bare W(110), reaction toluidine → C7H8N* + H* (by N-H scission; toluidine = p-toluidine), 1.13 nm² cell by r2SCAN+rVV10 (remark: not checked against measurements) → energy of the adsorbed products relative to the separated reactants, with surface annealing -4.07 eV
InGaZnO4 (amorphous, low density, 5.53 g/cm³), O atom (bonded to 1 In and 2 Ga; 2.75 Å from the defect) at interstitial H (charge -1; as H on metal; nearest metals Ga at 1.5 Å, Ga at 2.5 Å, Zn at 2.8 Å, Ga at 3.3 Å and Ga at 3.4 Å) by DFT-r2SCAN (remark: not checked against measurements; a learned potential made the glass; usually not the lowest form at this charge; includes a lasting rearrangement of the glass; without the cell's charged background, about 0.2 eV higher per unit of positive charge; with the core hole its sign may differ) → initial-state O 1s core-level binding energy shift relative to the O average in the defect-free film 0.12 eV, defect-induced initial-state shift in the O 1s binding energy of the same atom 0.04 eV
isolated Al atom on substrate-free 1T-PtSe2 single layer with a cross-layer Se vacancy pair on nearest-neighbour top and bottom sites by r2SCAN+rVV10 (remark: not checked against measurements; leaving the opening costs more) → penetration barrier through the sheet from the landing site 0.88 eV
Cl-covered Ru(0001) (1.0 Cl atoms per nm² on the terrace), etch step *RuCl + *Cl → RuCl2(g) (the Ru is an adatom, and takes Cl from the terrace), 1.01 nm² cell by r2SCAN+rVV10 → ZPE correction to the activation energy -0.01 eV
Br-adsorbed Pt(111) (θ = 15.0 Br/nm², initially adsorbate-free surface), 0.80 nm² cell by r2SCAN+rVV10 (remark: a rebuilt layer, which a real surface needn't reach; from a provisional projection; r2SCAN+rVV10's magnetism here may be an artefact) → back-bond strength as mean ICOHP before modification, Pt–Pt bonds that stay intact at surface Pt bonding to 1 added Br -1.07 eV, final-state average ICOHP of the unbroken back bonds to Pt of surface Pt atoms having 1 added Br neighbours -1.10 eV
coincidence interface of Si-terminated NiSi2(111) with Si-terminated 3C-SiC(111), matched at 9:13 surface cells, rotated by 13.9°, SiC strained by 2.9% and 2.9% by r2SCAN+rVV10 (remark: not checked against measurements; an idealized interface) → W_sep for cleavage within the NiSi2, interfacial NiSi2 layer left on the interface 2.76 J/m^2
a-InGaZnO (In:Ga:Zn = 1:3:2), O atom (bonded to 2 In and 1 Ga at 1.84 to 2.15 Å), defect-free, quenched sample 2 by r2SCAN with semicore states (remark: such values missed their lab check; a learned potential made the glass) → C_Q (e²qQ/h) of ¹⁷O 5.49 MHz
bond scission in adsorbed AlH(N(CH3)3) giving the adsorbates Al(N(CH3)3) and H on CoAl(110) with mixed Al/Co termination by harmonic transition-state theory on rev-vdW-DF2 (remark: this method missed its lab check on barriers) → log10 of the forward rate constant in s⁻¹ at 200 °C 13.0, log10 of the forward rate constant in s⁻¹ at 300 °C 13.1, log10 of the forward rate constant in s⁻¹ at 400 °C 13.1, log10 of the reverse rate constant in s⁻¹ at 300 °C, per site at unit coverages 10.7
low quartz (SiO2), Si self-interstitial, net spin 0 μB at charge +2 and 1 μB at charge +1, in a metastable form at charge +1 by HSE06 + one-dimensional multiphonon theory (remark: one vibration describes it poorly; from an extrapolated curve; other routes probably dominate; depends on where the coupling is taken; such values missed their lab check badly, and real capture can be far faster) → direct NMP electron capture cross section, 300 K, charge state +2 1.2e-15 cm², direct NMP electron capture cross section, 150 K, charge state +2 1.2e-15 cm², direct NMP electron capture cross section, 450 K, charge state +2 1.5e-15 cm², direct multiphonon electron capture coefficient at 300 K for the defect in charge state +2 1.9e-08 cm³/s, local Arrhenius activation energy of the electron-capture cross-section σn at about 300 K, trap charge +2 before capture 0.01 eV
amorphous Ta2O5 film surface with an areal OH density of 4.7/nm², reaction O-H* + MoOF4 → O-MoOF3* + HF, 1.27 nm² cell by r2SCAN+rVV10 (remark: this method missed its lab check on barriers; a lower path may exist; a proton moves first, over the path's highest saddle; includes a surface proton's move; one patch of a glass that a learned potential made; the slab has a lower form) → ETS − EIS, with the adsorbed state as initial state (IS) 0.42 eV
corundum (Al2O3), pair made of a C atom occupying an Al lattice site and a Zn atom occupying an Al lattice site, charge 0, atom: O with 1 C at 1.28 Å, 1 Zn at 2.06 Å and 1 Al at 2.20 Å, 1.3 Å from the defect by DFT-r2SCAN → net Bader charge on O in the ground state -1.34 e, shift in the QTAIM atomic charge of O from its value in the defect-free crystal 0.34 e
clean Mo(110), TiCl4 adsorbed, 1.12 nm² cell by r2SCAN+rVV10 (remark: the adsorbed molecule has a nearly broken bond) → change in the surface-normal dipole moment per cell on adsorption, positive if its positive end is on the vacuum side 0.15 e Å, Δφ on adsorption -0.29 eV, ΔZPE for adsorption -0.01 eV, harmonic adsorption entropy at 250 °C and 1 bar -165 J/(mol K)